First-principles data

Compound & Case & Functional & Remark & log10 of the reverse rate coefficient in s⁻¹ per surface site at 300 °C, for unit coverages of the reacting species \\
\hline
*Si$_{2}$H$_{6}$ → *SiH$_{3}$SiH$_{2}$ + *H on (CH$_{3}$)$_{3}$CN*-precovered Mo(110), 2.9 (CH$_{3}$)$_{3}$CN* nm⁻² & 1.75 nm² cell & harmonic transition-state theory on r²SCAN+rVV10//rev-vdW-DF2 & the same calculation in rev-vdW-DF2 missed its lab check on clean surfaces' barriers; an adsorbed state may be short-lived; the saddle is mainly another motion than the bond's breaking & -16.4 \\
CH$_{2}$C(C)CH* → CH$_{2}$CC* + CH* on CN/Ru(0001) (CN precoverage = 3.9 nm⁻²) & 1.02 nm² cell & harmonic transition-state theory on r²SCAN+rVV10//rev-vdW-DF2 & the same calculation in rev-vdW-DF2 missed its lab check on clean surfaces' barriers; the layer rearranges into a higher form than its reference, and a lower one may exist & 2.5 \\